DFT results

At the DFT (r2SCAN) level, tetragonal CeHfO4 [P4/mmm] (remark: doubtful: it includes the strain energy of another functional's geometry) shows an enthalpy of mixing ΔH_mix from the Fm-3m end members CeO2 and HfO2 of 66.35 meV per atom.